1. B2 AlRu: DFT (r2SCAN) (remark: without LO-TO splitting) highest zone-center phonon 325 cm⁻¹